First-principles data

formula	space group	functional	computed band-gap energy [eV]
EuBeH4	Pnma	HSE06 hybrid DFT	1.9